## the reaction N2H4* → NH2NH* + H* on Mo(110) precovered with 7.1 F per nm², 1.12 nm² cell
optB88-vdW//rev-vdW-DF2 results
remark: the same calculation in rev-vdW-DF2 missed its lab check on clean surfaces' barriers; the layer rearranges into a higher form than its reference, and a lower one may exist
reaction barrier measured from the adsorbed reactant: 0.98 eV
reverse Ea relative to isolated adsorbed products: 1.57 eV
change in apparent activation energy relative to the clean surface, both measured from the gas phase: 0.24 eV

## amorphous InGaZnO4 of low density (5.53 g/cm³), O atom (bonded to 2 In and 1 Ga; 2.39 Å from the defect) at an O vacancy (charge +2; the missing O was bonded to 1 In, 1 Ga and 1 Zn; nearest metals Ga at 2.0 Å, Zn at 2.1 Å, In at 2.3 Å, Ga at 2.6 Å and Ga at 3.3 Å)
LAK on r²SCAN geometries results
remark: such values missed their lab check; a learned potential made the glass; includes a lasting rearrangement of the glass
C_Q (e²qQ/h) of ¹⁷O: 5.12 MHz

## α-cristobalite SiO2(101) with 4.9 single silanols per nm², band of the O-H stretch of hydrogen-bonded OH bonded to Si (the lower in wavenumber of 2 such; one mode per cell) at the reacting site after the step Hf-O-H* + SiCl4 → Hf-O-SiCl3* + HCl (earlier: HfCl4 binds at O-H and loses Cl as HCl, then H2O replaces the grafted group's Cl with OH, releasing HCl (three times)), 1.6 nm² cell
DFT-PBEsol results
remark: not checked against measurements; a dipole slope is far from the other methods'; the product may have lower forms
surface-normal component of the infrared intensity per cell: 94 km/mol

## AlCl3 adsorbed on hydroxylated tetragonal SrTiO3(001), SrO-ended, with 3.3 OH that bridge two Sr and 3.3 lattice OH per nm², coverage 0.83 per nm², intact
ωB97M-V//r²SCAN+rVV10 results
remark: not checked against measurements; the real surface's reconstruction is left out; the surface is metastable, as it has a lower form
binding energy relative to ½ Al2Cl6 (negative = more stable than ½ Al2Cl6): -3.70 eV

## an O vacancy near the interface of Al2O3 on 4H-SiC(0001), 5.3 Å into the amorphous Al2O3 from interface 2, the C face, (000-1), of 4H-SiC against Al2O3, at a site bonded to 3 Al
TASK results
remark: one site in one model; not converged with the cell's size; a lower structure may be missing; the same calculation in HSE06 missed its lab check
trap energy ET − EV for the +2/0 transition, with EV of 4H-SiC: 2.05 eV

## trisilylamine adsorbed on bare NiSi(010), in the setting Pnma, whose b is the shortest axis, coverage 0.89 per nm², intact
r²SCAN+rVV10 results
remark: partly dissociated, with a bond stretched by over 18%; the thin slab distorts; the surface is metastable, as it has a lower form; at best metastable, as a reacted form is lower in r2SCAN+rVV10
energy cost of deforming the surface to its adsorbed geometry: 0.86 eV
distortion energy of the adsorbate, E_dist,ads: 3.55 eV
interaction energy between the deformed adsorbate and the deformed surface: -6.42 eV
ΔEc,nl on adsorption (nonlocal dispersion term): -0.64 eV

## amorphous HfO2 with 6.7 OH/nm², MoOF4 adsorbed, 1.19 nm² surface unit cell
transition-state theory on rev-vdW-DF2//r²SCAN+rVV10 results
remark: not checked against measurements; includes a rearrangement of the surface; one patch of a glass that a learned potential made; the adsorbed molecule has a nearly broken bond
Arrhenius parameter Ea of molecular desorption at 250 °C: 1.99 eV
common logarithm of k_des in s⁻¹ for the molecularly adsorbed species leaving intact at 150 °C: -5.8
common logarithm of k_des in s⁻¹ for the molecularly adsorbed species leaving intact at 250 °C: -1.3
common logarithm of k_des in s⁻¹ for the molecularly adsorbed species leaving intact at 350 °C: 1.8
common logarithm of k_des in s⁻¹ for the molecularly adsorbed species leaving intact at 450 °C: 4.0

## gas-phase reaction MoH2Cp2 + SiH3NHSiH3 → MoH(N(SiH3)2)Cp2 + H2, second reactant: a molecular model of an imide bridge; surface modeled: silicon nitride
transition-state theory with Eckart tunneling on ωB97M-V//ωB97X-D3(BJ) results
remark: not checked against measurements
log10 of the ratio of reaction rate to collision rate at 100 °C in the high-pressure limit: -37.6
log10 of the ratio of reaction rate to collision rate at 200 °C in the high-pressure limit: -30.8
log10 of the ratio of reaction rate to collision rate at 300 °C in the high-pressure limit: -26.4
log10 of the ratio of reaction rate to collision rate at 400 °C in the high-pressure limit: -23.2

## P21/c monoclinic phase of HfO2 with Fe dopants at 6.25% of cation sites and charge-neutralizing O vacancies at 1.56% of sites, zero stress, one Hf30Fe2O63 special quasirandom structure (SQS)
r²SCAN+rVV10 results
⟨ε^S⟩, static relative permittivity: 17.6
smallest principal component of the clamped static dielectric tensor: 14.9
intermediate principal static dielectric constant (strain-clamped): 18.4
highest principal static relative permittivity at constant strain: 19.6

## electron-impact fragmentation of CF2ClBr gas into the cation CF2Cl⁺ and the atomic anion Br⁻
ωB97M-V//ωB97X-D3(BJ) results
remark: not checked against measurements
Eth (thermochemical, 0 K): 7.89 eV

## SF4 on an otherwise clean W(110) surface, 0.88 intact molecules per nm²
r²SCAN+rVV10 results
remark: at best metastable, as a reacted form is lower in r2SCAN+rVV10
shortest bond from adsorbate F to surface W: 2.31 angstrom
largest Δr(S–F) upon adsorption: 0.145 angstrom

## gas-phase dissociation AlH2(nPr) → AlH(nPr) + H
PBE0-D3(BJ)//ωB97X-D3(BJ) results
remark: not checked against measurements
bond strength (BDE, 0 K): 3.37 eV

## CH3O* dissociation to HCHO* + H* at the (111) surface of iridium
rev-vdW-DF2 results
C-H separation at the saddle point for the dissociating bond: 1.66 angstrom
absolute value of the transition-state imaginary frequency, frozen slab: 475 1/cm
Bader charge on the adsorbate in the transition state (net): -0.20 e
ZPVE correction to the forward barrier height: -0.17 eV

## bare W(110) versus amorphous SiO2 with 4.1 OH per nm², initial uptake of HfCl4 after the inhibitor trimethoxy(phenyl)silane (100 Pa; a layer with a one-molecule gap in each cell wherever it stays), precursor at 10 Pa
transition-state theory on rev-vdW-DF2//r²SCAN+rVV10 (no better than guessing on published processes) results
remark: this method missed its lab check on sticking probabilities; first steps on ideal surfaces, not a film's selectivity; one patch of a glass that a learned potential made; the slab has a lower form; this approach missed its lab check on selectivity; uptake on W(110) may be too high
log10 of the uptake rate ratio of W(110) to SiO2 at 150 °C: 0.1
log10 of the uptake rate ratio of W(110) to SiO2 at 250 °C: 0.4
log10 of the uptake rate ratio of W(110) to SiO2 at 350 °C: 1.0

## tetragonal (P42/nmc) HfO2 with Ga on 12.5% of the cation sites and Ta on 12.5% of the cation sites, stress-free, one quasi-random Hf24Ga4Ta4O64 cell
DFT-r2SCAN results
remark: the same calculation in r2SCAN+rVV10 missed its lab check; the tetragonal cell is distorted, and is tetragonal only on average; the cell is held, and may deform if free; functionals disagree widely
⟨ε^S⟩, static relative permittivity: 40.0
smallest principal component of the clamped static dielectric tensor: 17.5
intermediate principal static dielectric constant (strain-clamped): 45.8
highest principal static relative permittivity at constant strain: 56.6

## amorphous Al2O3 with 7.2 OH/nm², reaction O-H* + AlMe2(OiPr) → O-AlMe2* + iPrOH (AlMe2(OiPr) = isopropoxodimethylaluminium), 1.11 nm² surface unit cell
rev-vdW-DF2//r²SCAN+rVV10 results
remark: r2SCAN+rVV10 missed its lab check on barriers; an unconfirmed saddle; includes a surface proton's move; one patch of a glass that a learned potential made; the slab has a lower form
surface reaction barrier starting from the adsorbed state: 0.15 eV